First-principles data

TASK on r2SCAN+rVV10 geometries gives S-site-doped 2H-MoS2 (P63/mmc) with an atomic ratio Sb/(S + Sb) of 1% (3.7×10²⁰ cm⁻³) (bulk layered structure, periodically repeated neutral impurities, r2SCAN+rVV10 lattice of the pure host, spin-orbit coupling not included) (remark: the same calculation in HSE06 missed its lab check) an optical effective mass of the holes of 0.813 m_e and a unscreened plasma energy of 0.791 eV.